## In3Ga4AlTe8 (space group P3m1, #156)
r²SCAN+D3(BJ) results
remark: doubtful: it includes the strain energy of another functional's geometry
formation energy: -0.4 eV/atom